Calculated properties

With GFN1-xTB (tight binding), we obtain for HfSi<sub>4</sub>C<sub>5</sub> (R3m, no. 160) a calculated VBM–CBM gap of 1.14 eV.